Calculated properties

amorphous phase of InGaZnO4 (3 K/ps quench), O atom (bonded to 2 Ga and 1 Zn; to 2 In, 1 Ga and 1 Zn without the defect; 1.83 Å from the defect) at an O vacancy holding one H (charge -1; as H on metal; the missing O was bonded to 1 In, 1 Ga and 2 Zn; nearest metals Zn at 1.6 Å, Zn at 1.9 Å, Ga at 2.2 Å, In at 2.6 Å and Ga at 3.0 Å) / r2SCAN meta-GGA (remark: not checked against measurements; a learned potential made the glass; metals trap two of the electrons, and in HSE06 such forms are almost never as stable as charge +1; without the cell's charged background, about 0.2 eV higher per unit of positive charge; with the core hole its sign may differ) / initial-state O 1s binding-energy shift (relative to its element's mean in the defect-free film) 0.17 eV / initial-state O 1s binding-energy shift (relative to the same atom without the defect) 0.13 eV